Computed values

When the band of the O-H stretch of hydrogen-bonded OH bonded to two Al (the higher in wavenumber of 2 such; one mode per cell) at the reacting site after the step O-H* + HfCl4 → O-HfCl3* + HCl on a-Al2O3 (7.2 OH/nm²) (supercell cross-section 1.1 nm²) is calculated with r2SCAN+rVV10 (remark: such values missed their lab check in r2SCAN+rVV10; one small patch, and a learned potential made the glass; other bonds also changed, which the equation doesn't show; the product may have lower forms), the harmonic vibrational wavenumber ν̃ is 3485 1/cm and the harmonic wavenumber with deuterium substituted for hydrogen is 2536 1/cm.